Calculated properties

O replacing N at the Σ5 [001] tilt boundary with symmetric (310) boundary planes in NaCl-structure TiN, area per solute atom of 0.57 nm² | DFT-PBEsol (remark: not checked against measurements) | minimum segregation energy over all sites, relative to a substitutional site in bulk TiN (negative if bound): -0.64 eV
AlCpCl adsorbed on Al/Cu-terminated θ-CuAl2(101) | rev-vdW-DF2 | Bader charge on the adsorbate (net): -0.08 e | work function change upon adsorption at one adsorbate per 1.41 nm²: -0.30 eV | wavenumber of the stiffest harmonic adsorbate mode: 3143 cm-1
non-crystalline In–Ga–Zn oxide with [In]:[Ga]:[Zn] = 2:1:1, O atom (bonded to 1 In and 3 Zn; 3.09 Å from the defect) at an O vacancy (charge +2; the missing O was bonded to 2 In, 1 Ga and 1 Zn; nearest metals In at 2.1 Å, Ga at 2.4 Å, In at 2.7 Å, Zn at 2.7 Å and In at 3.5 Å) | DFT-r2SCAN (remark: such values missed their lab check; a learned potential made the glass; the sign means little, as η is near 1) | ¹⁷O quadrupole coupling constant (C_Q): 3.89 MHz | ηQ: 0.96
SiO₂-on-GaN heterostructure with (11̄00) substrate orientation, Si atom (bonded to 1 H at 1.44 Å and 3 O at 1.58 to 1.63 Å; bonded to the added H; 1.9 Å into the amorphous SiO2 from the interface) at an N vacancy with added 2 H (charge +1; 0.3 Å into the amorphous SiO2 from the interface) in a stack | r²SCAN ΔSCF on HSE06 geometries (remark: atoms' shifts narrowly missed their lab check; one small model of the interface; atoms move off their sites; a lower structure may be missing; the frozen core made Si's shifts 12% too large in test molecules) | EB − ⟨EB⟩ for Si 2p (average taken inside the amorphous SiO₂ without the defect): -0.24 eV
MgO, complex of Ti replacing Mg and a vacancy on the Mg sublattice (Ti_Mg–V_Mg), lowest formation energy configuration for each q | DFT-r2SCAN (remark: the supercell may bias an open shell's anisotropy; not checked against measurements) | (dE_f/dε_∥)_min over orientations, (001) biaxial strain, tension positive, q = -2, EF = E_VBM: -124 meV/% | maximum dE_f/dε over defect orientations for biaxial tensile strain in the (001) plane, q = -2, EF at the VBM: -80 meV/% | rate of change of the formation energy with uniaxial-stress tensile strain along [110], q = -2, Fermi energy at the valence band edge, lowest value over orientations: -59 meV/% | formation energy change per unit tensile strain under [110] uniaxial stress, highest value over orientations, q = -2, EF at the valence band maximum: -33 meV/%
amorphous In-Ga oxide (In:Ga = 1:2), O atom (bonded to 1 In and 3 Ga at 1.91 to 2.16 Å), defect-free, quenched sample 5 | r²SCAN with semicore states (remark: such values missed their lab check; a learned potential made the glass) | ¹⁷O quadrupole coupling constant (C_Q): -1.85 MHz
polar orthorhombic (Pca21) HfO2 with La on 6.25% of the cation sites and Nb on 6.25% of the cation sites, (001) film at +2% biaxial strain, one quasi-random Hf28La2Nb2O64 cell, lowest unconstrained path found for polarization reversal in 32 formula units | DFT (LDA) (remark: not checked against measurements; the path passes a structure below both polar states) | switching barrier Eb: 18.9 meV per formula unit
the reaction Ni(iPr-amd)* → Ni* + iPr-amd* on Ni/Si-terminated NiSi(010) (axes b < a < c), iPr-amd: N,N'-diisopropylacetamidinate | rev-vdW-DF2 | dTS(Ni-N), breaking bond: 3.81 Å | absolute value of the transition-state imaginary frequency, frozen slab: 46 cm-1 | net QTAIM charge on the adsorbate in the transition state: -1.11 e | zero-point energy correction to the forward activation energy: -0.03 eV
cubic ordered Mg₀.₇₅Cd₀.₂₅Te [P4̄3m], Zn interstitial defect (Znᵢ), alloy with ordered site occupancies | DFT-HSE06 | closest zinc–tellurium distance, charge state +2: 2.70 Å | closest zinc–magnesium distance, charge state 0: 2.81 Å
non-crystalline In–Ga–Zn oxide with [In]:[Ga]:[Zn] = 3:2:1, Ga atom (with a share of the trapped electrons; neighbours O at 1.94, 2.00, 2.05 and 2.10 Å; nearest metal In at 2.64 Å; 1.66 Å from the defect) at an O vacancy with one H 2.9 Å away (charge -1; as H on metal; the missing O was bonded to 1 In, 1 Ga and 2 Zn; the metals nearest to the vacant site are Ga at 1.7 Å, In at 1.9 Å, Zn at 2.2 Å, Zn at 2.3 Å and In at 3.6 Å) | LAK ΔSCF on r²SCAN geometries (remark: not checked against measurements; a learned potential made the glass; it may ionize in a larger cell; metals trap two of the electrons, and in HSE06 such forms are almost never as stable as charge +1; without the cell's charged background, about 0.2 eV higher per unit of positive charge) | core-electron binding energy shift ΔCEBE of Ga 2p from the Ga mean in the defect-free film: 0.07 eV
elementary step SiHCl₃* → SiHCl₂* + Cl* on Mo₃Si(110) (Si termination) with CO pre-adsorbed at 3.0 per nm², slab cell with a surface area of 1.35 nm² | rev-vdW-DF2 (remark: this method missed its lab check on clean surfaces' barriers; any barrier to entering the layer is left out; DFT didn't follow the whole path) | saddle-point energy with respect to the gaseous reactant: -0.46 eV
cubic Ir [Fm3̄m], (111) cleavage with S replacing Ir atoms at the fracture plane, S at the cleaved surface after relaxation, S areal density 3.91 nm⁻², i.e. 1 per 4 in-plane primitive cells, uncharged cell, interlayer spacing 2.22 Å at the cut | DFT-r2SCAN | QTAIM atomic charge q(S): -0.28 e | shortest S-Ir interatomic distance: 2.208 Å | S height above the topmost host atom: 1.16 Å
beta-Si₃N₄ [P6₃/m], Tc replacing Si (Tc_Si), charge -2, spin 1/2, about C1 symmetry, nucleus: Tc with 5 N at 1.96 to 2.45 Å, part of the defect and with the most spin | DD-PBE0 on HSE06 geometries | Voronoi atomic spin population ρ: 0.733 electrons
a-GaZnO (Ga:Zn = 5:1), H atom (of a hydroxyl; nearest O at 0.981 and 1.89 Å; its O has Ga at 2.03 Å (which has 4 O), Ga at 2.10 Å (5 O), Zn at 2.36 Å (5 O)) at interstitial H (charge +1; as a hydroxyl; nearest metals Ga at 2.4 Å, Ga at 2.4 Å, Ga at 2.5 Å, Ga at 2.9 Å and Zn at 3.1 Å) | HSE06 on r²SCAN geometries (remark: such values missed their lab check, which had only other elements; a learned potential made the glass) | ²H NMR quadrupolar coupling parameter C_Q: 0.248 MHz | ηQ: 0.11
non-crystalline In–Ga–Zn oxide with [In]:[Ga]:[Zn] = 4:1:1, Ga atom (bonded to 5 O; 3.86 Å from the defect) at interstitial H (charge -1; as a hydroxyl; nearest metals In at 2.6 Å, In at 2.6 Å, In at 2.7 Å, Ga at 3.1 Å and In at 3.1 Å) | DFT-r2SCAN (remark: such values missed their lab check; a learned potential made the glass; metals trap two of the electrons, and in HSE06 such forms are almost never as stable as charge +1; includes a lasting rearrangement of the glass) | ⁷¹Ga QCC (C_Q): 16.7 MHz | ηQ: 0.49
a-GaZnO (Ga:Zn = 1:5), O atom (bonded to 1 Ga and 3 Zn; to 1 Ga and 2 Zn without the defect; 2.89 Å from the defect) at an O vacancy holding one H (charge +1; as H on metal; the missing O was bonded to 4 Zn; nearest metals Zn at 1.6 Å, Zn at 2.0 Å, Zn at 2.1 Å, Zn at 2.9 Å and Zn at 3.5 Å) | DFT-r2SCAN (remark: not checked against measurements; a learned potential made the glass; without the cell's charged background, about 0.2 eV higher per unit of positive charge; with the core hole its sign may differ) | ΔEB(O 1s, initial state) with respect to the pristine-film O average: -0.27 eV | O 1s binding energy shift in the initial-state approximation, relative to the same atom without the defect: 0.11 eV
reaction Ru(dmbd)(CO)3(g) + Al(CH3)3(g) → RuAl(s) + 9/4 CHCCCH(g) + 3 CO(g) + 29/4 H2(g), dmbd: 2,3-dimethylbutadiene | CCSD(T) with measured sublimation enthalpies and rev-vdW-DF2's formation energy of the solid | reaction enthalpy at 298 K: 11.58 eV
single Co adatom on the Al(111) surface whose outermost layer is one-quarter Zr | RPBE (remark: not checked against measurements; the adatom is metastable, as it's lower once it enters or rearranges the surface; functionals disagree on its spin; the added element's arrangement is assumed) | hopping barrier along the easiest diffusion direction: 0.362 eV
adsorbate-free Ni(111) surface, ordered monolayer of the amine C4H11N (R-NH2 → RNH2*, R = butyl), 3.85 molecules per square nanometre, with 1 in the computational cell | BEEF-vdW on rev-vdW-DF2 geometries (remark: this kind of calculation missed its lab check; such changes were mostly too negative) | overlayer-induced change in work function ΔW: -2.65 eV
aqueous conversion of [Ti(C2O4)2(H2O)3] (pentagonal bipyramidal, singlet, ligand bound by 4 carboxyl O) to [Ti(C2O4)2(H2O)2] (octahedral, singlet, ligand bound by 4 carboxyl O), balanced by liquid water; ligand, in any protonation state: oxalate | PBE0-D3(BJ)/SMD//B3LYP-D4 with no outer waters (remark: not checked against measurements) | ΔG° at 25 °C: -15.2 kJ/mol
low-density amorphous InGaZnO₄ (5.24 g/cm³), In atom (with a share of the trapped electrons; neighbours O at 2.10, 2.17, 2.20, 2.24 and 2.32 Å; nearest metal In at 2.86 Å; 1.98 Å from the defect) at an O vacancy with one H 2.6 Å away (charge -1; as H on metal; the missing O was bonded to 2 In and 2 Zn; the metals nearest to the vacant site are In at 1.6 Å, In at 2.0 Å, Zn at 2.2 Å, Zn at 2.3 Å and Ga at 3.4 Å) | DFT-r2SCAN (remark: a learned potential made the glass; metals trap two of the electrons, and in HSE06 such forms are almost never as stable as charge +1) | number of s electrons gained within the atom's sphere on introducing the defect: 0.05
a Si dangling bond (backed by three Si) near the interface of HfSiO4 on Si(001), 0.5 Å into the Si from interface 2, the lower (001) face of Si against HfSiO4, total charge 0, reaction: Si-H → H in one of that atom's back bonds | DFT-r2SCAN (remark: one path at one site in one model; the same calculation in HSE06 missed its lab check) | forward energy barrier: 1.58 eV | reverse activation energy: 0.13 eV | ΔE_rxn: 1.45 eV
a-InZnO (In:Zn = 1:3), In atom (neighbours O at 2.08, 2.09, 2.17, 2.26, 2.28 and 2.28 Å; nearest metal Zn at 3.01 Å; 2.67 Å from the defect) at interstitial H (charge +1; as a hydroxyl; nearest metals Zn at 2.4 Å, Zn at 2.5 Å, In at 2.6 Å, In at 2.7 Å and In at 2.7 Å) | HSE06 ΔSCF on r²SCAN geometries (remark: not checked against measurements; a learned potential made the glass; without the cell's charged background, about 0.2 eV higher per unit of positive charge) | core-electron binding energy shift ΔCEBE of In 3d from the In mean in the defect-free film: -0.26 eV
[Ce(H₂O)₈]^3+ + C₆H₄NO₂^- <=> [Ce(C₆H₄NO₂)(H₂O)₇]^2+ + H₂O (aqueous), ligand, in any protonation state: picolinate | PBE0-D3(BJ)/SMD//B3LYP-D4 with 12 explicit outer waters (remark: the same calculation in ωB97M-V/SMD missed its lab check; the method's mean absolute error on like measurements is 3.3 log units) | log10 of the stability constant at 25 °C: 5.1
isolated slab with 3 metal-atom layers built from bulk ferroelectric Pca21 ZrO₂ in the (100) orientation, polar axis along c, clean surfaces | one-shot HSE06 on r²SCAN+rVV10 orbitals and geometries (remark: not checked against measurements; it may have no barrier to the lower form; only metastable; the k-mesh can miss a band edge) | electron affinity (E_vac − bulk EC), higher-E_vac face: 3.00 eV | EA (bulk band edge, lower-vacuum-level surface): 2.76 eV
H₂ on Al-terminated Al₃Ti(110) with 8.6 I atoms per nm² preadsorbed, slab cell with a surface area of 1.4 nm² | optB88-vdW//rev-vdW-DF2 (remark: the same calculation in rev-vdW-DF2 missed its lab check on clean surfaces; the surface itself rearranges; the layer rearranges into a lower form than its reference; the layer has a lower arrangement that the search missed; the search may have missed a lower arrangement of the layer; may include a further rebuilding of the surface) | energy of adsorption (negative = exothermic): -0.09 eV | adsorption energy difference from the bare surface (positive if weaker): -0.02 eV
the reaction H2* → 2 H* on Al-terminated Al3Ta(110) precovered with 17.2 Al per nm², 1.4 nm² cell | harmonic transition-state theory on rev-vdW-DF2 (remark: this method missed its lab check on clean surfaces' barriers; a stray imaginary mode, so a lower structure may lie near) | log10 kf(200 °C) in s⁻¹: -1.2 | log10 kf(300 °C) in s⁻¹: 0.7 | log10 kf(400 °C) in s⁻¹: 2.0
4H-SiC [P63mc], Mg on Si's site next to vanadium (V, which isn't a vacancy) on Si's site, 4H polytype, charge -1, Cs symmetry, local vibrational mode: the 2nd highest of 5, mostly of atoms other than the defect's Mg, in a phonon gap | DFT-r2SCAN (remark: its lab check passed, but had no case like this; the structure may be metastable in r2SCAN) | wave number within the harmonic approximation: 714 cm-1 | harmonic mode frequency ω (defect Mg as ²⁶Mg instead of ²⁴Mg): 714 cm-1
reaction Zr(MeCp)2* → Zr(cyclo[C(CH2)CHCHCHCH])(MeCp)* + H* on Al-terminated D023-ZrAl3(110) | rev-vdW-DF2 (remark: this method puts whole depositions too far uphill) | reaction energy at infinite separation of the adsorbed species: 0.45 eV
bare α-quartz SiO₂(0001) with surface bonds closed into ≡Si–O–Si≡ bridges, one impact of a neutral 25 eV Ne atom, incident along the normal, aimed at a point 0.1 Å from the highest Si atom, on a line that passes 1.57 Å from O at the top and 1.51 Å from O 0.1 Å below the top, slab at 0 K, depths below the host's highest atom, negative above it | r²SCAN molecular dynamics (remark: one trajectory, not a mean) | potential energy change at 0.8 fs: 0.00 eV | potential energy change at 5 fs: 0.13 eV | potential energy change at 9.3 fs: 1.57 eV | potential energy change at 14.5 fs: 11.55 eV | potential energy change at 17.5 fs: 18.28 eV | potential energy change at 27 fs: 8.67 eV
gas-phase silylation MoHCp(CO)3 + SiH4 → MoH(SiH3)(CO)3 + CpH | PW6B95-D3(BJ)//ωB97X-D3(BJ) (remark: not checked against measurements; a species has a lower, rearranged form; an atom bridges the metal and another atom in the product) | heat of reaction ΔH at 298 K: 240.6 kJ/mol
AlN, complex of Sc replacing Al and Si replacing Al (Sc_Al–Si_Al), C1-symmetric defect with net charge -1 | DFT-r2SCAN | ⟨d(Si–N)⟩ over 3 N neighbors of the defect Si: 1.805 Å | total spin magnetic moment: 0 μB